According to DFT-HSE06, P on Si's site next to a vacancy of O in α-quartz SiO2 (P3221) (net spin 1 μB at charge 0 and 0 μB at charge -1, in a metastable form at charge -1) (remark: such values missed their lab check) has a relaxation energy in charge state 0, from the equilibrium geometry of charge state -1 of 1.39 eV, a HR factor, q = 0, starting at the q = -1 geometry of 36, an effective phonon energy at charge 0, 0/-1 configuration coordinate of 32 meV, a relaxation energy in charge state -1, from the equilibrium geometry of charge state 0 of 1.51 eV, a HR factor, q = -1, starting at the q = 0 geometry of 36 and an effective phonon energy at charge -1, 0/-1 configuration coordinate of 35 meV.